According to r2SCAN, a missing Si atom complexed with the H interstitial in zinc blende SiGe [F-43m, No. 216] (ordered alloy, q = -1, C3v) (remark: the ground state's spin is unsure; another spin is lower in r2SCAN) has a H–Ge bond length at the defect (64-site supercell, single k-point) of 1.538 Å and a total magnetic moment (spin contribution) of 2 Bohr magnetons.